At the optPBE-vdW level, a (001) film of ScZr8 (about 9 Å thick) shows a vacuum work function of 4.00 eV. According to PBEsol, a (100) film of Ca2AgIn (about 10 Å thick ({110} on the underlying cubic axes), with La for the outermost Ca) has a vacuum work function of 2.98 eV. According to HSE06, the (100) surface of MoRu4Al3 [I4/mmm] (8.5 Å film) has a vacuum work function of 4.82 eV. At the LDA level, the (10-10) surface of Au3Ag3Al2 [P-62m] (6.3 Å film) shows a vacuum work function of 4.69 eV. At the PBEsol level, Sr2RuCuO6(100) surface [I4/m] (7.9 Å film) shows a vacuum work function of 5.01 eV. According to r²SCAN+SOC, BaCu2Al(10-10) surface [P6_3/mmc] (11.1 Å film) has a vacuum work function of 2.76 eV. At the PBEsol level, the (11-20) surface of MgLaPd2 [R-3m] (9.0 Å film) shows a vacuum work function of 3.62 eV. According to r2SCAN, P at the As position in a sheet of SnAsTe3 (1 in 7) (remark: doubtful: the cells may differ in a second way, such as a distortion that only some of them made, so their differences needn't come from the stated change) has a vacuum work function of 5.05 eV. According to r²SCAN+D3(BJ), WN2(11-20) surface [P6_422] (9.7 Å film) has a vacuum work function of 5.33 eV. At the PBEsol level, the (10-10) surface of IrCo4Pt [P-3m1] (4.5 Å film) shows a vacuum work function of 4.97 eV. According to HSE06, the (010) surface of Pd2P [Cmc21] (8.3 Å film) has a vacuum work function of 5.23 eV. At the r²SCAN+SOC level, BaRhPt2Ga4(10-10) surface [R-3m] (3.7 Å film) shows a vacuum work function of 3.83 eV.